First-principles data

compound, symmetry, system, method, remark, result
zinc-blende GaP, F-43m, "gallium-site technetium, q = 0", r²SCAN, "such values missed their lab check, which had only other elements; one k-point can split like atoms by about 0.3 eV", "initial-state P 2p core-level shift (CLS) in binding energy vs. pristine bulk, mean over 4 atoms 2.3 Å from the defect centre 0.06 eV; initial-state Ga 2p core-level shift (CLS) in binding energy vs. pristine bulk, mean over 9 atoms 3.8 Å from the defect centre -0.04 eV; initial-state Ga 2p core-level shift (CLS) in binding energy vs. pristine bulk, mean over 3 atoms 3.9 Å from the defect centre -0.04 eV"
W(CO)6 adsorbed on the clean p(2×2) Si0.5Ge0.5(100) surface with buckled dimers, -, "molecular adsorption, coverage 0.82 nm⁻²", RPBE-D3//r²SCAN+rVV10, the same calculation in r2SCAN+rVV10 missed its lab check; one random arrangement of the alloy, adsorption energy (negative if bound) -0.48 eV